First-principles data

Compound & Space group & Method & Result \\
\hline
rhombohedral InPd4Sc2Y & R-3m, #166 & r2SCAN & ε″ (interband, 0.5 eV) 89; ε″ (interband, 0.75 eV) 45; ε″ (interband, 1 eV) 27; ε″ (interband, 1.25 eV) 16; ε″ (interband, 1.5 eV) 12; ε″ (interband, 2 eV) 7.7 \\
orthorhombic InRu2Sc8 & Imm2, #44 & r2SCAN & ε″ (interband, 0.5 eV) 45; ε″ (interband, 0.75 eV) 34; ε″ (interband, 1 eV) 26; ε″ (interband, 1.25 eV) 23; ε″ (interband, 1.5 eV) 23; ε″ (interband, 2 eV) 22 \\
hexagonal SnGaRh3Ca & P-6m2, #187 & r2SCAN & ε″ (interband, 0.5 eV) 30; ε″ (interband, 0.75 eV) 46; ε″ (interband, 1 eV) 31; ε″ (interband, 1.25 eV) 23; ε″ (interband, 1.5 eV) 21; ε″ (interband, 2 eV) 17 \\
orthorhombic Ni2Ca2Si & Fdd2, #43 & r2SCAN & ε″ (interband, 3 eV) 7.9; ε″ (interband, 5 eV) 5.0 \\